## Zr3Tc2Hg (P4/mmm)
DFT (r2SCAN) results
formation energy per atom: -0.4 eV atom⁻¹

## monoclinic ZnGa6Al (Pm, monoclinic)
r²SCAN+rVV10 results
formation energy per atom: 0.0 eV atom⁻¹

## monoclinic ScCBr (C2/m, monoclinic)
r²SCAN+rVV10 results
formation energy per atom: -1.2 eV atom⁻¹

## orthorhombic HfMoZn (Imma, orthorhombic)
DFT (r2SCAN) results
formation energy per atom: -0.1 eV atom⁻¹

## Pd2BiTe (P-6m2)
DFT (r2SCAN) results
formation energy per atom: -0.4 eV atom⁻¹

## hexagonal PdBe4Zn (P63mc, hexagonal)
DFT (r2SCAN) results
formation energy per atom: -0.3 eV atom⁻¹

## triclinic KNa(NO2)2 (P-1, triclinic)
DFT (PBEsol) results
formation energy per atom: -1.0 eV atom⁻¹

## tetragonal Li2RhSi2 (I41/amd, tetragonal)
DFT (r2SCAN) results
formation energy per atom: -0.4 eV atom⁻¹

## cubic Cs3SbSe3 (P213, cubic)
DFT (PBEsol) results
formation energy per atom: -1.0 eV atom⁻¹

## rhombohedral NaAsF6 (sodium hexafluoroarsenate) (R-3, rhombohedral)
hybrid DFT (HSE06) results
formation energy per atom: -2.5 eV atom⁻¹

## NH4SnF3 (Cm)
HSE06+D3 results
formation energy per atom: -1.4 eV atom⁻¹

## trigonal ZnAl3HfN5 (P3m1, trigonal)
DFT (r2SCAN) results
formation energy per atom: -1.4 eV atom⁻¹